[rev-vdW-DF2] Mo3WSeTe7 [Pm, monoclinic], +1.6% biaxial strain parallel to (001): volume = 25.3 Å³/atom
[PBEsol] ZnPbSe2 [R-3m, rhombohedral], -1.2% biaxial strain parallel to (0001): volume = 22.7 Å³/atom